Formula, Space group, System, Method, Remark, Result
FeNi4Cd3, P4/mmm, -, MACE-MPA-0 (machine-learned potential), -, C44 73.87 GPa; ν_VRH 0.348; polycrystalline longitudinal elastic wave velocity v_l 4.356 km/s; transverse elastic wave velocity in the polycrystal 2.105 km/s; elastic Debye temperature θ_D 288.8 K
Ag5Se2Cl, "C2/m, No. 12", -, r2SCAN meta-GGA, -, enthalpy of formation -0.22 eV per atom
Mn2CuAl5, "Amm2, No. 38", -, DFT (PBEsol), -, magnetic moment per atom 0.51 Bohr magnetons per atom
BaIrRhO6, "P312, No. 149", -, r2SCAN meta-GGA, -, V/N 15.0 Å³/atom
C6H8Cl6Cu2N4, "P-1, No. 2", "-2.4% equibiaxial strain in (001), other strain components zero", SOGGA11, not the ground state, magnetic moment per atom 0.08 Bohr magnetons per atom
MnFe3B4, C2/c, -, HISS, doubtful: it includes the strain energy of another functional's geometry, total energy with respect to the Pmm2-ordered phase 17.06 meV atom⁻¹
Fe2Co2Pd4As3P, "Fmm2, No. 42", "+3.6% shear, axes [010] and [001]", r2SCAN meta-GGA, -, density of electronic states g(E) within roughly 0.4 eV on either side of the Fermi level 0.737 states/eV per atom; strain-induced change in total energy 1.466 meV atom⁻¹; shear stress τ 1.016 GPa
C2Cl4N3P, "Cmcm, No. 63", at p = 2 GPa, DFT-LDA, -, harmonic mean of the directional hole effective masses 1.688 m0
CaV2O4, Pnma, -, r2SCAN meta-GGA, -, magnetic moment per atom 0.57 Bohr magnetons per atom
CrNi3, Pmmm, +1% biaxial strain in the (001) plane, MEAM (force field), -, strain-induced change in total energy 2.387 meV atom⁻¹; average in-plane stress (tensile positive) 3.370 GPa
Rb2GeClBr5, I4mm, +2.4% biaxial strain in the (001) plane, GLLB-SC, -, conduction-band effective mass 0.55 m0
Cr2Co8In5Ga, I4/mmm, -, PBEsol+SOC, -, calculated bandgap energy 0.00 eV
MgPbSe2, "I-42d, No. 122", -, DFT-LDA, -, lowest optical phonon frequency at Γ (imaginary shown as negative) 28.18 cm-1
Ni2AuIn4, "R-3m, No. 166", -, DFT (PBEsol), -, ρ 9.492 g/cm³; mean distance to the closest neighbouring atom 2.623 Å; lattice parameter along the a axis 4.174 Å; unit cell dimension c 26.91 Å; ⟨d⟩ from the Ni site to its 8 NNs 2.642 Å
NiTi, P-3, +2.25% shear strain between [0001] and [1-100], optPBE-vdW, -, density of electronic states g(E) within roughly 0.4 eV on either side of the Fermi level 1.221 states/eV per atom
N, P21, -, r2SCAN+D3(BJ), -, V/N 19.4 Å³/atom
MnCr2Co5, "Cmmm, No. 65", -, r2SCAN meta-GGA, -, density of electronic states g(E) within roughly 0.2 eV on either side of the Fermi level 0.965 states/eV per atom; Hill shear modulus 175.7 GPa; Young's modulus (Voigt–Reuss–Hill average) 439.6 GPa; ν_VRH 0.251; polycrystalline longitudinal elastic wave velocity v_l 7.587 km/s; transverse elastic wave velocity in the polycrystal 4.376 km/s
Nb2S2SeTe, -, 2D sheet, r2SCAN+rVV10, -, calculated bandgap energy 0.00 eV
Cr2BiTe6, "P-31m, No. 162", FM spin arrangement, r2SCAN meta-GGA, -, density of electronic states g(E) within roughly 0.4 eV on either side of the Fermi level 0.479 states/eV per atom; degree of spin polarisation around E_F 1.77 %; largest single-site spin moment (m_max) 2.761 Bohr magnetons
Ta3MoCo3Al, "P-6m2, No. 187", -, r2SCAN meta-GGA, -, enthalpy of formation 0.26 eV per atom
Rh6CuNiAl4, I4/mmm, -, DFT (PBEsol), -, magnetic moment per atom 0.12 Bohr magnetons per atom
AlGaS3, "Pmm2, No. 25", constrained to the AlGaSe3 lattice, DFT (PBEsol), -, harmonic mean of the directional hole effective masses 1.236 m0
Mn3Fe, "P6_3/mmc, No. 194", -, PBEsol+SOC, -, density of electronic states g(E) within roughly 0.2 eV on either side of the Fermi level 1.247 states/eV per atom
TaMoN2, "Pmma, No. 51", -, HSE06 hybrid DFT, without LO-TO splitting, highest-frequency Γ mode without LO–TO splitting 673 cm-1
Hg2Zn2SeTe3, P-4m2, -, r2SCAN meta-GGA, -, median of the optical transition energies 3.630 eV
Hf4InC2As, "P-6m2, No. 187", -, PET-OMat-S (machine-learned potential), -, compression modulus 142 GPa
Ni2Ge, "P-62m, No. 189", -, r2SCAN meta-GGA, -, lattice parameter along the a axis 6.477 Å; unit cell dimension c 2.895 Å; ρ 8.999 g/cm³; mean distance to the closest neighbouring atom 2.366 Å
Pb2H3Cl, "P-3m1, No. 164", -, PET-OMat-S (machine-learned potential), without LO-TO splitting, highest-frequency Γ mode without LO–TO splitting 779 cm-1
MnPtNi2, "P4/mmm, No. 123", at p = 2.5 GPa, optB88-vdW, -, calculated bandgap energy 0.00 eV
MoCuCo, "P2_1/m, No. 11", constrained to the MoIrCo lattice, r2SCAN meta-GGA, -, density of electronic states g(E) within roughly 0.2 eV on either side of the Fermi level 0.604 states/eV per atom
Ru4FeGa5, "P4/mmm, No. 123", -, PET-OMat-S (machine-learned potential), -, compression modulus 163 GPa
K2Cu, P6/mmm, -, PET-OMAD-S (machine-learned potential), -, Hill shear modulus 3.95 GPa; Young's modulus (Voigt–Reuss–Hill average) 10.70 GPa; C11 18.12 GPa; C12 16.97 GPa; C13 3.02 GPa; C33 27.44 GPa